Computed values

AlLa₃MnS₇ (P6₃, no. 173) | DFT (r2SCAN) | size of the Mn NMR quadrupolar coupling CQ: 4.20 MHz | maximum manganese nuclear quadrupole resonance (NQR) frequency: 1.26 MHz | electric field gradient Vzz at Al: -0.47 ×10²¹ V/m² | EFG asymmetry (Al): 0.00 | size of the Al NMR quadrupolar coupling CQ: 1.66 MHz | maximum aluminum nuclear quadrupole resonance (NQR) frequency: 0.498 MHz
ordered ScHf₀.₅Zr₂Ti₀.₅ (P4/mmm, no. 123) | DFT (r2SCAN) | size of the Zr NMR quadrupolar coupling CQ: 4.75 MHz | maximum zirconium nuclear quadrupole resonance (NQR) frequency: 1.26 MHz | electric field gradient Vzz at Ti: -0.77 ×10²¹ V/m² | EFG asymmetry (Ti): 0.23 | size of the Ti NMR quadrupolar coupling CQ: 4.62 MHz | maximum titanium nuclear quadrupole resonance (NQR) frequency: 0.984 MHz
BEuLiS₃ (Pnma, no. 62) | DFT (r2SCAN) | size of the Eu NMR quadrupolar coupling CQ: 74.8 MHz | maximum europium nuclear quadrupole resonance (NQR) frequency: 21.4 MHz | electric field gradient Vzz at B: 2.03 ×10²¹ V/m² | EFG asymmetry (B): 0.04 | size of the B NMR quadrupolar coupling CQ: 1.99 MHz | maximum boron nuclear quadrupole resonance (NQR) frequency: 0.994 MHz
Al₃Ge₃ILi₄O₁₂ (P4̄3n, no. 218) | DFT (r2SCAN) | size of the Al NMR quadrupolar coupling CQ: 0.629 MHz | maximum aluminum nuclear quadrupole resonance (NQR) frequency: 0.189 MHz | electric field gradient Vzz at Ge: 1.05 ×10²¹ V/m² | EFG asymmetry (Ge): 0.00 | size of the Ge NMR quadrupolar coupling CQ: 4.97 MHz | maximum germanium nuclear quadrupole resonance (NQR) frequency: 0.829 MHz
PtRb₂S₂ (Immm, no. 71) | r²SCAN+rVV10 | size of the S NMR quadrupolar coupling CQ: 18.0 MHz | maximum sulfur nuclear quadrupole resonance (NQR) frequency: 9.54 MHz
AlIn₂Pt₃Zr₃ (Amm2, no. 38) | DFT (r2SCAN) | size of the Al NMR quadrupolar coupling CQ: 1.64 MHz | maximum aluminum nuclear quadrupole resonance (NQR) frequency: 0.491 MHz
BiNSc₂ (P4/nmm, no. 129) | DFT (r2SCAN) | size of the N NMR quadrupolar coupling CQ: 0.578 MHz | maximum nitrogen nuclear quadrupole resonance (NQR) frequency: 0.434 MHz
BaCoO₅Pa (C2/c, no. 15) | r²SCAN+U | size of the Co NMR quadrupolar coupling CQ: 159 MHz | maximum cobalt nuclear quadrupole resonance (NQR) frequency: 32.8 MHz
Ge₂MnO₆Zn (C2/c, no. 15) | r²SCAN+U | size of the Mn NMR quadrupolar coupling CQ: 24.9 MHz | maximum manganese nuclear quadrupole resonance (NQR) frequency: 7.15 MHz | electric field gradient Vzz at Ge: -5.74 ×10²¹ V/m² | EFG asymmetry (Ge): 0.15 | size of the Ge NMR quadrupolar coupling CQ: 27.2 MHz | maximum germanium nuclear quadrupole resonance (NQR) frequency: 4.53 MHz
BBi₂Pd₈ (C2/m, no. 12) | DFT (r2SCAN) | size of the Bi NMR quadrupolar coupling CQ: 159 MHz | maximum bismuth nuclear quadrupole resonance (NQR) frequency: 25.8 MHz
BiOTeSe2 (P4/nmm) | DFT (r2SCAN) | size of the O NMR quadrupolar coupling CQ: 1.14 MHz | maximum oxygen nuclear quadrupole resonance (NQR) frequency: 0.342 MHz | electric field gradient Vzz at Te: 27.7 ×10²¹ V/m² | EFG asymmetry (Te): 0.00
Ag₃Ga₂Sc₂ (Cmmm, no. 65) | DFT (r2SCAN) | size of the Ga NMR quadrupolar coupling CQ: 14.4 MHz | maximum gallium nuclear quadrupole resonance (NQR) frequency: 7.41 MHz
CoMgO₆Si₂ (C2/c, no. 15) | r²SCAN+U | size of the Co NMR quadrupolar coupling CQ: 99.3 MHz | maximum cobalt nuclear quadrupole resonance (NQR) frequency: 20.2 MHz | electric field gradient Vzz at Si: -3.75 ×10²¹ V/m² | EFG asymmetry (Si): 0.43
Cu3ScSe3 (R-3) | DFT (r2SCAN) | size of the Sc NMR quadrupolar coupling CQ: 3.12 MHz | maximum scandium nuclear quadrupole resonance (NQR) frequency: 0.669 MHz | electric field gradient Vzz at Se: 3.25 ×10²¹ V/m² | EFG asymmetry (Se): 0.46
CrCsO₆U (P2₁/c, no. 14) | r²SCAN+U | size of the Cr NMR quadrupolar coupling CQ: 38.4 MHz | maximum chromium nuclear quadrupole resonance (NQR) frequency: 19.2 MHz
CrInMnS₄ (Imma, no. 74) | DFT (r2SCAN) | size of the In NMR quadrupolar coupling CQ: 50.0 MHz | maximum indium nuclear quadrupole resonance (NQR) frequency: 8.09 MHz | electric field gradient Vzz at Cr: -1.05 ×10²¹ V/m² | EFG asymmetry (Cr): 0.57 | size of the Cr NMR quadrupolar coupling CQ: 3.81 MHz | maximum chromium nuclear quadrupole resonance (NQR) frequency: 2.01 MHz
AlRh₅Zn₂ (I4/mmm, no. 139) | DFT (r2SCAN) | size of the Al NMR quadrupolar coupling CQ: 1.59 MHz | maximum aluminum nuclear quadrupole resonance (NQR) frequency: 0.476 MHz
CoLa₂S (Cmcm, no. 63) | r²SCAN+rVV10 | size of the S NMR quadrupolar coupling CQ: 1.09 MHz | maximum sulfur nuclear quadrupole resonance (NQR) frequency: 0.551 MHz
LaNiIrSnP (P4/nmm) | DFT (r2SCAN) | size of the Ni NMR quadrupolar coupling CQ: 6.42 MHz | maximum nickel nuclear quadrupole resonance (NQR) frequency: 3.21 MHz | electric field gradient Vzz at Sn: -17.3 ×10²¹ V/m² | EFG asymmetry (Sn): 0.00 | electric field gradient Vzz at P: -2.36 ×10²¹ V/m² | EFG asymmetry (P): 0.00
AgCsPRb (P2₁/m, no. 11) | r²SCAN+rVV10 | size of the Rb NMR quadrupolar coupling CQ: 9.07 MHz | maximum rubidium nuclear quadrupole resonance (NQR) frequency: 4.60 MHz | electric field gradient Vzz at Ag: -23.4 ×10²¹ V/m² | EFG asymmetry (Ag): 0.09 | electric field gradient Vzz at P: -2.77 ×10²¹ V/m² | EFG asymmetry (P): 0.49
IrOSc₃ (R3̄c, no. 167) | DFT (r2SCAN) | size of the O NMR quadrupolar coupling CQ: 0.174 MHz | maximum oxygen nuclear quadrupole resonance (NQR) frequency: 0.052 MHz
MgAg6In (P4/mmm) | DFT (r2SCAN) | size of the In NMR quadrupolar coupling CQ: 47.8 MHz | maximum indium nuclear quadrupole resonance (NQR) frequency: 7.97 MHz
Hf2Ti3As2 (C2/m) | DFT (r2SCAN) | size of the As NMR quadrupolar coupling CQ: 40.6 MHz | maximum arsenic nuclear quadrupole resonance (NQR) frequency: 21.9 MHz
CeEuOS2 (P4/nmm) | DFT (r2SCAN) | size of the O NMR quadrupolar coupling CQ: 0.130 MHz | maximum oxygen nuclear quadrupole resonance (NQR) frequency: 0.039 MHz
MoNbS₄ (Cmm2, no. 35) | r²SCAN+rVV10 | size of the Mo NMR quadrupolar coupling CQ: 3.59 MHz | maximum molybdenum nuclear quadrupole resonance (NQR) frequency: 1.08 MHz
Ba₂F₆La (Immm, no. 71) | DFT (r2SCAN) | size of the La NMR quadrupolar coupling CQ: 13.7 MHz | maximum lanthanum nuclear quadrupole resonance (NQR) frequency: 2.91 MHz
HIORb₂ (P2₁/m, no. 11) | r²SCAN+rVV10 | size of the H NMR quadrupolar coupling CQ: 0.315 MHz | maximum hydrogen nuclear quadrupole resonance (NQR) frequency: 0.236 MHz | electric field gradient Vzz at I: -6.05 ×10²¹ V/m² | EFG asymmetry (I): 0.12 | size of the I NMR quadrupolar coupling CQ: 101 MHz | maximum iodine nuclear quadrupole resonance (NQR) frequency: 30.1 MHz
CrCuK₂S₄ (Fddd, no. 70) | r²SCAN+rVV10 | size of the Cu NMR quadrupolar coupling CQ: 15.3 MHz | maximum copper nuclear quadrupole resonance (NQR) frequency: 7.79 MHz | electric field gradient Vzz at Cr: -2.15 ×10²¹ V/m² | EFG asymmetry (Cr): 0.32 | size of the Cr NMR quadrupolar coupling CQ: 7.81 MHz | maximum chromium nuclear quadrupole resonance (NQR) frequency: 3.97 MHz
Cr₂Na₃S₆Sc (C2/m, no. 12) | DFT (r2SCAN) | size of the Cr NMR quadrupolar coupling CQ: 0.208 MHz | maximum chromium nuclear quadrupole resonance (NQR) frequency: 0.116 MHz
CrLaO₆Pt (P3̄1c, no. 163) | DFT (r2SCAN) | size of the Cr NMR quadrupolar coupling CQ: 21.2 MHz | maximum chromium nuclear quadrupole resonance (NQR) frequency: 10.6 MHz | electric field gradient Vzz at O: 7.95 ×10²¹ V/m² | EFG asymmetry (O): 0.68 | size of the O NMR quadrupolar coupling CQ: 4.92 MHz | maximum oxygen nuclear quadrupole resonance (NQR) frequency: 1.37 MHz
C₁₁H₁₃NO₃S (P1̄, no. 2) | r²SCAN+rVV10 | size of the S NMR quadrupolar coupling CQ: 9.75 MHz | maximum sulfur nuclear quadrupole resonance (NQR) frequency: 4.89 MHz
CrHfNbO₆ (P4₂nm, no. 102) | r²SCAN+U | size of the Hf NMR quadrupolar coupling CQ: 1283 MHz | maximum hafnium nuclear quadrupole resonance (NQR) frequency: 269 MHz | electric field gradient Vzz at Nb: -5.29 ×10²¹ V/m² | EFG asymmetry (Nb): 0.80 | size of the Nb NMR quadrupolar coupling CQ: 40.9 MHz | maximum niobium nuclear quadrupole resonance (NQR) frequency: 6.46 MHz